{"formula": "alpha-silicon nitride", "case": "Er replacing Si, Wyckoff 6c, CN = 4 (N), d_avg = 1.74 Å", "xc": "r2SCAN", "remark": "this charge state isn't settled", "Q_Bader(Er), q = -3 [e]": 1.96}
{"formula": "tellurobismuthite (bismuth telluride)", "case": "Er replacing Bi", "xc": "r2SCAN+rVV10", "Q_Bader(Er), q = 0 [e]": 1.77}